| formula | system | method | remark | difference in zero-point energy between the transition state and the adsorbed state (TS minus adsorbed) [eV] | ΔZPE of the transition state relative to the separated reactants [eV] | ΔZPE_ads (before reaction) [eV] | difference in zero-point vibrational energy between the separated products and the separated reactants [eV] |
|---|---|---|---|---|---|---|---|
| non-crystalline SiO2 with 4.1 F atoms per square nanometre | ligand transfer F* + SnCl4 → Cl* + SnFCl3, which hands Cl to a top Si atom (originally bonded to 3 O and 1 F), cell area 1.45 nm² | r²SCAN+rVV10 | one patch of a glass that a learned potential made; the surface is metastable, as it has a lower form | -0.01 | 0.00 | 0.02 | -0.02 |